Calculated properties

Rh(EtCp)(CO)2 adsorbed on Rh(111) precovered with 10.2 O per nm², slab area 1.57 × 10⁻¹⁴ cm² per cell; r2SCAN+rVV10//rev-vdW-DF2 (remark: the same calculation in rev-vdW-DF2 missed its lab check on clean surfaces; the slab's lower magnetic state isn't used); adsorption energy E_ads (negative = bound): -3.16 eV